{"compound": "orthorhombic Cr5O12", "space_group": "Pbcn", "method": "r2SCAN+U", "distance to the next valence band of its spin [eV]": 0.00}